First-principles data

Q: What does DFT (r2SCAN) give for the complex of an interstitial B atom and a substitutional F_Cu defect in Cu in Fm-3m (supercell of 108 sites, d_pair = 1.42 Å, no host neighbors in common, CN(B–Cu) = 4)?
A: The change in relaxation volume upon pair formation is -2.9 Å^3, the maximum displacement d_max of the host atoms is 0.14 Å, the Bader charge on B is 0.50 e, the shortest boron-copper distance is 2.04 Å, the Bader charge on F is -0.92 e and the shortest fluorine-copper distance is 2.33 Å.